[hybrid DFT (HSE06)] Ti5VPd3 (Fmm2) (remark: doubtful: it includes the strain energy of another functional's geometry): energy of mixing ΔE_mix (reference states: Ti2Pd and V2Pd, both in space group I4/mmm) = 6.190 meV atom⁻¹